Calculated properties

Within DD-r2SCAN, the vacancy-W pair (V(O)–W(Hf)) in m-HfO2 (occupying the O(3 Hf, mean 2.08 Å) site, net magnetization 2 μB in charge state +2 and 1 μB in charge state +1, metastable configuration in charge states +2 and +1) (remark: the host also self-traps holes; such barriers missed their lab check, and real ones can be far lower) is found to have a classical capture barrier from the configuration-coordinate curves (hole capture at charge +1) of 2.23 eV and a Marcus capture barrier (hole capture at charge +1) of 2.10 eV.
Within DFT-r2SCAN, the Sc-O pair (Sc(Si)–O(C)) in 4H-SiC (hk configuration, C(h) and Si(k) sites, total magnetic moment 0 μ_B for q = +1 and 1 μ_B for q = 0) (remark: such barriers missed their lab check, and real ones can be far lower) is found to have a classical capture barrier from the configuration-coordinate curves (hole capture at charge 0) of 0.65 eV.
Within DD-r2SCAN, an interstitial vanadium atom neighboring a substitutional Au impurity in diamond cubic Si (Fd-3m) (total spin moment of 1 μB in the +1 charge state and 2 μB in the 0 charge state) (remark: may be a broken-symmetry spin state; from an extrapolated curve; such barriers missed their lab check, and real ones can be far lower) is found to have a classical capture barrier from the configuration-coordinate curves (hole capture at charge 0) of 0.34 eV.
Within DFT-HSE06, the vacancy-N pair (V(O)–N(O)) in β-Ga2O3 (O sites with 3 Ga ligands, mean bond length 1.91 Å, and 4 Ga ligands, mean bond length 2.01 Å, net spin moment 1 μB when the charge is 0 and 0 μB when it is -1, metastable geometry at charge -1) (remark: one charge is never the lowest (negative U); such barriers missed their lab check, and real ones can be far lower) is found to have a classical capture barrier from the configuration-coordinate curves (electron capture at charge 0) of 0.01 eV and a Marcus capture barrier (electron capture at charge 0) of 0.02 eV.